DFT results

[HSEsol] monoclinic NbCo₂Te₃ (space group P2₁/m), two-dimensional (2D) nanosheet, layer count 1 (remark: doubtful: differences from other cells or methods may come from unequal k-meshes, smearings or other settings): degree of spin polarisation around EF = 9.38 %
[HSE06] monoclinic ScIn₆GaN₈ (space group C2/m), neutral N-site vacancy (site 3 of 4), periodic cell with 32 atoms (remark: doubtful): calculated largest gap near EF = 0.569 eV
[BEEF-vdW] tetragonal Sr₂Ag₅Ga₃ (space group P-4m2), neutral Sr-site vacancy, periodic cell with 30 atoms: near-Fermi-level density of states (DOS, window half-width ≈ 0.4 eV) = 0.359 states/eV per atom
[HSE06] Rb4HfTe4 (space group I-42m), (110) surface, 10.5 Å film: conduction band minimum below the vacuum level = 1.7 eV
[optB86b-vdW] (11-20) rhombohedral BaPdAgZn surface (space group R3m), t_film = 11.2 Å: E_vac − EF = 3.3 eV
[B3LYP] orthorhombic indium orthovanadate, substitutional Zn impurity at the vanadium site, 1-in-6 replacement: calculated energy gap between occupied and unoccupied states = 1.346 eV, total spin moment per cell = 3 μB, largest local spin magnetic moment μ_spin = 0.883 μB
[PET-OMat-S (machine-learned potential)] CsCl-type VRu, substitutional Ca impurity at the vanadium site, 1-in-16 replacement: ΔE_sub = 1.4 eV
[r²SCAN] Cr3Ni12Zn (space group P4/mmm): heat of formation = 0.0 eV atom⁻¹